Calculated properties

* LiBaBiI5Cl [P1]: HSE (remark: doubtful: it includes the strain energy of another functional's geometry) energy of mixing from LiBaBiCl6 and LiBaBiI6 in the P312 structure 4.602 meV/atom